First-principles data

PBEsol predicts that CaPdTe (space group F-43m) has a bulk modulus of 71 GPa. PET-OMat-S (machine-learned potential) predicts that orthorhombic copper germanium telluride (Cu₂GeTe₃) (space group Imm2) (-2.25% [001] uniaxial strain, lateral dimensions fixed) has a lowest optical phonon at the zone centre (negative if imaginary) of 42.96 cm⁻¹. HSE03 gives cubic Al₃Ge (space group Fm-3m) a lowest optical phonon at the zone centre (negative if imaginary) of 124.1 cm⁻¹. r²SCAN gives cubic ScNiCoIn (space group F-43m) a magnetic moment of 0.29 μB/atom. r²SCAN predicts that YTaAl (space group P4/nmm) has a formation energy of -0.25 eV/atom. PBEsol gives trigonal LiMgTeI (space group P3m1) (remark: doubtful) a hole mass (harmonic mean over directions) of 0.481 m_e. SevenNet-l3i5 (machine-learned potential) gives orthorhombic V₄NiPd (space group Cmmm) (ε_biax = -3% in the (001) plane) a lowest optical phonon at the zone centre (negative if imaginary) of 78.61 cm⁻¹. HSE06 gives Li2TlAsI6 (space group R-3) (+2% uniaxial strain along [0001]) a volume of 38.9 Å³/atom. HSE03+SOC predicts that tetragonal Ti₂WIn (space group P4/mmm) (+3% [110] uniaxial strain, lateral dimensions fixed) has a computed band gap of 0.00 eV. HSE03 predicts that cubic La₆Al₂O (space group Fm-3m) has a computed band gap of 0.00 eV. BEEF-vdW predicts that TiPt5 (space group Cmmm) (on the lattice of TiRu5) has a density of states within about 0.2 eV of the Fermi level of 0.782 states/eV per atom. HSE06 gives tetragonal Sc₄AgAl₃ (space group I4/mmm) a computed band gap of 0.00 eV.